Calculated properties

Calculations on Ir(211) with adsorbed IrF3 with rev-vdW-DF2 (remark: some starts fell apart, so it may be short-lived) yield a shortest adsorbate-surface Ir-Ir bond length of 2.63 Å, a shortest interfacial F–Ir bond, adsorbate F to surface Ir of 2.12 Å and a max. Ir-F bond length (adsorbate) of 2.05 Å.